Calculations on a Zn atom (bonded to 4 O; 3.22 Å from the defect) at interstitial H (charge -1; as a hydroxyl; nearest metals Ga at 2.5 Å, Ga at 2.7 Å, In at 2.8 Å, Ga at 3.2 Å and Zn at 3.2 Å) in amorphous InGaZnO4 with LAK on r²SCAN geometries (remark: such values missed their lab check; a learned potential made the glass; it may ionize in a larger cell; metals trap two of the electrons, and in HSE06 such forms are almost never as stable as charge +1; includes a lasting rearrangement of the glass) yield a quadrupole coupling C_Q of ⁶⁷Zn of 35.5 MHz. With LAK on r²SCAN geometries, we obtain for a Zn atom (bonded to 5 O; 3.70 Å from the defect) at an O vacancy holding one H (charge -1; as H on metal; the missing O was bonded to 1 In and 2 Zn; nearest metals Zn at 1.6 Å, Zn at 1.9 Å, In at 2.0 Å, Zn at 3.0 Å and Zn at 3.1 Å) in amorphous In-Ga-Zn oxide (In:Ga:Zn = 1:1:2) (remark: such values missed their lab check; a learned potential made the glass; it may ionize in a larger cell; metals trap two of the electrons, and in HSE06 such forms are almost never as stable as charge +1) a quadrupole coupling C_Q of ⁶⁷Zn of -33.4 MHz.